Simulation summary

PW91 run on In₂PAs (space group R3m), -1.2% biaxial strain parallel to (0001) (remark: doubtful: it includes the strain energy of another functional's geometry) finished: strain-induced change in total energy = 1.869 meV/atom